{"formula": "4H-carborundum", "case": "fluorine–vacancy defect pair (F(C)–v(Si)), 4H polytype, charge +1, spin 1, on the hexagonal site of Si and the quasi-cubic site of C, about Cs symmetry, nucleus: Si with 4 C at 1.82 to 1.90 Å, 1.82 Å from the atom with the most spin", "xc": "HSE06", "net spin on the atom (in its Voronoi cell) [electrons]": 0.015, "net s spin on the atom (in its PAW sphere) [electrons]": -0.003, "net p spin on the atom (in its PAW sphere) [electrons]": -0.004, "net d spin on the atom (in its PAW sphere) [electrons]": 0.010}
{"formula": "diamond cubic Si", "sg": "Fd-3m", "case": "Al on Si's site next to Al on Si's site, charge -1, spin 1/2, about D3d symmetry, nucleus: Si with 4 Si at 2.34 to 2.36 Å, 3.89 Å from the atom with the most spin, mean of 12 alike", "xc": "r2SCAN on HSE06 geometries", "net spin on the atom (in its Voronoi cell) [electrons]": 0.000}
{"formula": "ordered Hf0.5Zr0.5O2", "sg": "Pc, monoclinic", "case": "lanthanum substitutional on zirconium, polar orthorhombic phase, Hf and Zr in alternate (001) planes, charge +1, spin 1, about C1 symmetry, nucleus: Hf with 7 O at 2.02 to 2.27 Å, 7.73 Å from the atom with the most spin", "xc": "DD-PBE0 on HSE06 geometries", "remark": "a lower, rearranged state exists; the defect's images may have set the spin's place", "net spin on the atom (in its Voronoi cell) [electrons]": 0.008}
{"formula": "zinc blende Si0.5Ge0.5", "case": "phosphorus–vacancy defect pair (P(Ge)–v(Si)), an ordered alloy, charge -1, spin 1, about C3v symmetry, nucleus: Ge with 4 Si at 2.40 to 2.41 Å, 4.09 Å from the atom with the most spin, mean of 3 alike", "xc": "DD-PBE0 on HSE06 geometries", "remark": "the ground state is unsure", "net spin on the atom (in its Voronoi cell) [electrons]": 0.026}